Compound, Space group, Case, Theory, Remark, Result, measured
GeO4Sc2, "Fd-3m, no. 227", at 4 GPa, DD-PBE0, -, theoretical minimum direct band gap 3.624 eV, -
AlB2-type B2Ta, "P6/mmm, no. 191", -, vdW-DF-C09, -, formation energy -0.76 eV per atom, "formation enthalpy = -52 kcal/mol (AlB2 type, 298 K)"
Ir, -, +3% shear strain between [110] and [001], HSE, -, theoretical band-gap energy 0.00 eV, "unstrained Ir (fcc, Fm-3m): band gap = 0 eV (a metal, no gap)"
FMg6NSiSn, "F-43m, no. 216", -, GGA-PBEsol, -, formation energy -0.70 eV per atom, -
BaBiO6Sb, "P312, no. 149", on the lattice of BaBiAsO6, r²SCAN, -, hole effective mass (harmonic mean over directions) 2.719 m0; GH 37.17 GPa; E_VRH 101.2 GPa; single-crystal elastic constant C11 219.3 GPa; single-crystal elastic constant C12 138.5 GPa, -
LuAgSi, P-62m, -, revTPSS, -, average DOS within approximately ±0.2 eV of the Fermi level 0.150 states/eV per atom, -
InPt4Sc5, "P4/mmm, no. 123", -, AM05, doubtful: it includes the strain energy of another functional's geometry, formation energy -1.02 eV per atom, -
Fe6GaTa, "P4/mmm, no. 123", -1.5% uniaxial strain along [001], r²SCAN, -, magnetization M 1.53 μB per atom, -
Mo2NiRh, "Pmmn, no. 59", +2.25% biaxial strain in the (001) plane, GGA-PBEsol, -, volume per atom 13.9 Å³/atom, -
IrS2, "P4_2/mnm, no. 136", -, RPA@r2SCAN, -, formation energy -0.27 eV per atom, IrS2 (Pnma): formation enthalpy = -133.1 kJ/mol (298.15 K)
B4NPSb2, "Pmm2, no. 25", -, GGA-PBEsol, -, formation energy 0.40 eV per atom, -
C28H14O6, P21/c, -, r2SCAN+D3(BJ), -, CBM effective mass 2.67 m0, -
CuH6Ni, "R-3, no. 148", -, GGA-PBEsol, -, formation energy 0.24 eV per atom, -
In5GaAlN7, R3m, -1.5% uniaxial strain along [0001], GGA-PBEsol, -, theoretical band-gap energy 0.70 eV, -
C4HfNb2W, "R3m, no. 160", -, GGA-PBEsol, -, average DOS within approximately ±0.2 eV of the Fermi level 0.314 states/eV per atom; GH 216.9 GPa; E_VRH 530.5 GPa; single-crystal elastic constant C11 595.1 GPa; single-crystal elastic constant C12 159.1 GPa; single-crystal elastic constant C13 202.5 GPa, -
TiSn2Pt2Se10, C2/m, -, r2SCAN+D3(BJ), -, volume per atom 23.8 Å³/atom, -
Ge3NiY2, "P6/mmm, no. 191", -3% biaxial strain in the (11-20) plane, GGA-PBEsol, -, theoretical band-gap energy 0.00 eV, -
B2Fe3Ho, "P6/mmm, no. 191", -, GGA-PBEsol, -, density 9.206 g cm⁻³; average nearest-neighbour interatomic distance 2.201 Å; unit-cell parameter a 4.996 Å; c-axis lattice parameter 2.954 Å; mean Fe-site bond distance (CN = 4) 2.064 Å, -
B20 CrSi, -, +3% biaxial strain in the (111) plane, LAK, "doubtful: the average over energy may be far from the value at the Fermi level itself, and can even change the other way", average DOS within approximately ±0.2 eV of the Fermi level 0.958 states/eV per atom, -
Ca2Sc3Se6, "C2/m, no. 12", on the lattice of Ca2Sc3S6, HSE, -, average DOS within approximately ±0.4 eV of the Fermi level 0.217 states/eV per atom, -
CsNaBr2, P4/nmm, -, N12-SX, -, theoretical band-gap energy 5.01 eV, -
CrGeO3, "Pmma, no. 51", spins alternating (100) planes, r2SCAN+rVV10, -, magnetization M 0.00 μB per atom, -
Al3CoSi2Y3, "P-62m, no. 189", +3% shear strain between [0001] and [1-100], LDA, -, average DOS within approximately ±0.2 eV of the Fermi level 0.290 states/eV per atom, -
Cd4S3Se3Zn2, "C2/m, no. 12", -, SevenNet-l3i5 (machine-learned potential), -, formation energy -0.47 eV per atom, -